crystal & space group & theory & computed band-gap energy [eV] & measured \\
\hline
matlockite-type bismuth oxyiodide & - & G0W0 with spin-orbit coupling & 2.36 & band gap 1.89 eV (matlockite (PbFCl type), single crystal, indirect) \\
TlBaScBr$_6$ & P-1 & HSE06 hybrid DFT & 4.07 & - \\